Computed values

Task: estimate the r2SCAN+rVV10 result for amorphous Si74B26 oxynitride with 63% N (remark: a learned potential made the glass).
Answer: density 2.675 g/cm³, Young's modulus 167 GPa, mean coordination of the cations 3.74, mean bond length 1.648 Å and formation energy -1.63 eV/atom